DFT results

compound & system & theory & remark & result \\
\hline
clean InAs(110) surface & etch step Br2(g) → Br (on 1 As) + Br (on 1 In) (Br2 breaking its Br-Br bond), 1.57 nm² cell & RPBE//r2SCAN+rVV10 & not checked against measurements; a barrierless path may exist; the saddle may be that of another motion & ΔE‡ relative to the adsorbed reactants 0.21 eV; barrier height relative to the separated reactants -0.16 eV; E$_{a}$,rev 1.48 eV \\
bare Ni(111) & etch step CF4(g) → CF3 (on 1 Ni) + F (on 3 Ni) (CF4 breaking its C-F bond), 0.83 nm² cell & r2SCAN+rVV10 & not checked against measurements & intrinsic barrier from the adsorbed state 1.71 eV; TS energy relative to separated reactants 1.48 eV; reverse reaction barrier 2.29 eV; effective barrier, defined as the largest rise from any state to a later state 1.71 eV \\